First-principles data

Rb2Ga2SeS3 (space group Cm) by r2SCAN+rVV10 → formation energy -1.18 eV per atom